{"formula": "CaAl2Br8", "sg": "C2/m, monoclinic", "xc": "HSE06", "theoretical bandgap energy [eV]": 5.2}
{"formula": "ScFeGe", "sg": "P-62m, hexagonal", "case": "double counting: fixed, kelvin: 600", "xc": "r2SCAN+DMFT at 600 K with a fixed double counting", "proportion of states on the magnetic ions at the poorer edge of the DMFT band gap, defined as 0 if the gap is absent or set by a broad band [%]": 0.00}
{"formula": "HfWO4", "sg": "C2/m, monoclinic", "xc": "r2SCAN+rVV10", "magnetization M [μB per atom]": 0.0}
{"formula": "Pr2Zr2O7", "sg": "Fd-3m", "case": "neutral O vacancy, O-rich", "xc": "r2SCAN", "formation energy E_f [eV]": 6.4}
{"formula": "NiRh2InB", "sg": "P4/mmm", "xc": "r2SCAN", "ΔE_f [eV atom⁻¹]": -0.4}
{"formula": "(0001) Sb3Te2 surface", "sg": "R-3m, rhombohedral", "xc": "r2SCAN+rVV10", "γ_surf [J/m²]": 0.3}
{"formula": "Zr5Sb3", "sg": "Pnma, orthorhombic", "xc": "r2SCAN+rVV10", "compression modulus [GPa]": 117}
{"formula": "As4Se3 (tetraarsenic triselenide)", "sg": "Pnma, orthorhombic", "case": "(011)-oriented surface", "xc": "r2SCAN+rVV10", "γ_surf [J/m²]": 0.1}
{"formula": "Cd2ZnTe3", "sg": "Cc, monoclinic", "case": "Co_Cd center", "xc": "r2SCAN+rVV10, against HSE06's band edges", "acceptor ionization energy ΔE_A from the valence band edge [eV]": 1.43, "distance of the deepest charge transition level from the closer band edge [eV]": 0.33}
{"formula": "Gd4Ni3Bi8", "sg": "P-42m, tetragonal", "xc": "r2SCAN", "ΔE_f [eV atom⁻¹]": -0.6}
{"formula": "(110) NaTl3Se4 surface", "sg": "P4/mcc, tetragonal", "xc": "r2SCAN", "γ_surf [J/m²]": 0.2}
{"formula": "PbSnTe2", "sg": "R-3m, rhombohedral", "case": "v_Te^{0} center", "xc": "r2SCAN+rVV10", "total magnetic moment difference (cell with one vacancy minus perfect cell) [μ_B]": 0.00}